Calculated properties

We ran SevenNet-l3i5 (machine-learned potential) on Au1 Cu2 Ni1 Sn4 in P3m1, no. 156 and found that its volume is 19.7 Å³/atom.